{"compound": "pristine bixbyite In2O3(111)", "system": "band of the Mo-Cl stretch of Cl bonded to Mo (one mode per cell) at the reacting site after the step MoO2Cl2 → MoO2Cl* + Cl*, 1.8 nm² surface cell", "method": "rev-vdW-DF2", "remark": "other bonds also changed, which the equation doesn't show; the product may have lower forms", "mean bond distance of the stretching bonds [Å]": 2.257}
{"compound": "Mo", "space_group": "Im-3m", "system": "cleavage through a sheet of La on Mo sites in the (100) plane, 2.52 La per nm² or 1 per 4 primitive cells of the plane, neutral cell, cut between atomic planes 1.58 Å apart", "method": "r2SCAN+rVV10 on r2SCAN geometries", "remark": "the same calculation in r2SCAN missed its lab check; r2SCAN probably overstates the clean faces' magnetism", "change in relaxed work of separation per La atom (bulk-to-surface segregation energy, negative if embrittling) [eV]": -5.29, "relative change in relaxed cleavage energy compared with the pristine crystal [%]": -28.5}
{"compound": "HfO2 (polar orthorhombic Pca2₁) doped with Sc on 6.25% of the cation sublattice and charge-balanced by vacancies on 1.56% of O sites", "system": "uniform switching through the tetragonal structure, (001) film, ε_biax = -2%, one quasirandom Hf30Sc2O63 cell", "method": "r2SCAN+rVV10", "remark": "not checked against measurements", "switching barrier Eb [meV per formula unit]": 67.3, "energy of the switched state relative to the initial state, with the dopant sites unchanged [meV per formula unit]": 6.4, "c-axis spontaneous polarization, half the polarization change on switching [μC/cm²]": 56.1}
{"compound": "amorphous GeSe2", "system": "reaction Se-Se + CH3OH → Se-OCH3 + H-Se of one molecule with one Se-Se bond, mean over 3 typical bonds", "method": "rev-vdW-DF2 on r2SCAN+rVV10 geometries", "remark": "barely checked against measurements; a learned potential made the glass; probably about 0.2 eV too low, to judge by coupled cluster on molecules", "Ea (from the molecule's lowest state next to the bond) [eV]": 2.20}
{"compound": "RuSi (ruthenium monosilicide)", "space_group": "Pm-3m, no. 221", "system": "substitutional K on the Si site (KSi)", "method": "PBEsol on r2SCAN geometries", "remark": "not checked against measurements; may not be converged with the cell's size", "solution energy of K relative to bulk K and bulk Si [eV]": 4.91}
{"compound": "second intermediate in the aqueous cleavage of the Si-O bond of Si(OSiH3)(OH)F-OSiH3 (a cluster model of SiO2) by HF with HCl", "system": "3 further explicit waters, etchant at 1 mol/L, its parts already together, associative path; at this point: adduct", "method": "ωB97M-V/SMD//B3LYP-D4", "Si-O Wiberg bond order (bond to the leaving group)": 0.41, "q_IAO(central Si) [e]": 1.99, "IAO-derived partial atomic charge on the O being displaced [e]": -0.85}
{"compound": "the reactant complex of the gas-phase reaction Hf(CH3)2Cp2 + HOSiH2OSiH2OH → Hf(OSiH2OSiH2OH)(CH3)Cp2 + CH4", "system": "singlet; path: direct proton transfer from the second OH; second reactant: a molecular model of a pair of neighbouring silanols; surface modeled: silica", "method": "ωB97M-V//ωB97X-D3(BJ)", "remark": "not checked against measurements", "enthalpy relative to the separated reactants at 298 K [kJ mol⁻¹]": -28.7}
{"compound": "β-Si3N4(0001) surface with 6.0 NH2 and 6.0 NH groups per nm²", "system": "C atom (in C4H8O; bonded to 2 H and 2 C; one of 2 alike) of reacted butanal (turned into C4H10NO (with NH2 from the slab, on Si)), surface coverage 0.67 nm⁻²", "method": "r2SCAN ΔSCF on r2SCAN+rVV10 geometries", "remark": "not checked against measurements; other products may be lower", "core-level C 1s binding-energy shift (relative to C bonded to 2 H and 2 C in gaseous butanal, a mean over 2 such atoms) [eV]": -1.71, "initial-state part of the C 1s shift (relative to C bonded to 2 H and 2 C in gaseous butanal, a mean over 2 such atoms) [eV]": -0.63, "final-state (screening) part of the C 1s shift (relative to C bonded to 2 H and 2 C in gaseous butanal, a mean over 2 such atoms) [eV]": -1.08}
{"compound": "missing N atom near the interface of amorphous Al2O3 with amorphous Si3N4", "system": "5.2 Å from interface 2 in a-Si3N4, coordinated by 3 Si", "method": "TASK", "remark": "one site in one model; shallow levels aren't counted; the defect moves or rebonds away from this site; its rebonding leaves an atom further out short of a bond", "stable charge state at the VBM of amorphous Si3N4 [e]": 3, "q(EF = E_CBM), a-Si3N4 [e]": -3}
{"compound": "hydrogenated amorphous silicon, with 10% H (modelled as H12Si108)", "system": "reaction Si-Si + HBr → Si-Br + H-Si of one molecule with one Si-Si bond, at one 2.29 Å bond picked as typical, with the attacked Si bonded to 1 H and 3 Si, and the leaving Si to 4 Si at angles of 103°, 113° and 123° to the bond", "method": "rev-vdW-DF2 on r2SCAN+rVV10 geometries", "remark": "barely checked against measurements; a learned potential made the glass; probably about 0.2 eV too low, to judge by coupled cluster on molecules; next to no barrier is left with zero-point energy; the attacked bond doesn't fully break", "Ea (from the molecule's lowest state next to the bond) [eV]": -0.01}
{"compound": "Si(100)-2×1 fully covered by Cl-Si-Si-Cl dimers", "system": "one impact of a neutral 25 eV Xe atom, normal incidence aimed 1.91 Å from one Si and 0.14 Å from another, these lying 1.2 Å and 2.5 Å below the top respectively, slab at 0 K", "method": "PBEsol on r2SCAN geometries", "remark": "not checked against measurements; not converged with the k-mesh; a longer run might end differently; one trajectory, not a mean", "post-impact energy change, relaxed slab holding the Xe plus departed species at rest, referenced to the pristine slab plus free projectile [eV]": 6.75}
{"compound": "am-SiO2 with a surface F concentration of 4.1 at./nm²", "system": "N atom (bonded to 3 C; one of 2 alike) of intact adsorbed 1,3-dimethylimidazol-2-ylidene, surface coverage 0.69 nm⁻²", "method": "r2SCAN ΔSCF on r2SCAN+rVV10 geometries", "remark": "not checked against measurements; one small patch, and a learned potential made the glass; the surface is metastable, as it has a lower form", "N 1s CLS relative to N with 3 C neighbors in the gaseous NHC IMe [eV]": 1.48, "initial-state part of the N 1s shift (relative to N bonded to 3 C in gaseous IMe) [eV]": 2.32, "final-state (screening) part of the N 1s shift (relative to N bonded to 3 C in gaseous IMe) [eV]": -0.84}
{"compound": "reaction Rh(EtCp)(chd)* → Rh(cyclo[C(CHCH3)CHCHCHCH])(chd)* + H* on Rh(211) precovered with 7.3 CO per nm²", "system": "1.78 nm² cell, chd: 1,3-cyclohexadiene", "method": "RPBE//rev-vdW-DF2", "remark": "the reactant is unbound in this method, so this means little", "ETS − EIS, with the adsorbed reactant as initial state [eV]": 1.11}
{"compound": "monoclinic hafnium(IV) oxide", "system": "Ta-Ba pair (TaHf–BaHf), ground-state configuration in each charge state", "method": "DD-r2SCAN", "remark": "not checked against measurements", "lowest principal elastic dipole moment at charge -1 and EF = Ev (positive sign: defect expands the lattice) [eV]": 13.5, "P2 (principal elastic dipole components ordered P1 ≤ P2 ≤ P3, positive = expansive), q = -1, EF = E_VBM [eV]": 23.3, "elastic dipole tensor, max. principal value (q = -1, EF at VBM, > 0 for expansion) [eV]": 33.6}
{"compound": "amorphous In-Ga-Zn-O (In:Ga:Zn = 4:1:1)", "system": "In atom (with a share of the trapped electrons; neighbours O at 2.19, 2.32, 2.33 and 2.62 Å; nearest metal In at 2.94 Å; 1.34 Å from the defect) at an O vacancy (charge 0; the missing O was bonded to 2 In and 1 Ga; nearest metals In at 1.3 Å, In at 1.9 Å, Ga at 2.6 Å, Zn at 3.1 Å and In at 3.9 Å)", "method": "DFT-r2SCAN", "remark": "such values missed their lab check, which had only other elements; a learned potential made the glass; the sign means little, as η is near 1", "¹¹⁵In nuclear quadrupole coupling constant (C_Q) [MHz]": -360, "electric field gradient asymmetry parameter": 0.94}
{"compound": "amorphous In-Ga-Zn-O (In:Ga:Zn = 2:1:2)", "system": "O atom (bonded to 2 In and 2 Zn; 3.14 Å from the defect) at interstitial H (charge -1; as H on metal; nearest metals Zn at 1.7 Å, Zn at 1.7 Å, In at 3.2 Å, In at 3.2 Å and Zn at 3.5 Å)", "method": "LAK on r2SCAN geometries", "remark": "such values missed their lab check; a learned potential made the glass; usually not the lowest form at this charge", "C_Q (e²qQ/h) of ¹⁷O [MHz]": 1.48}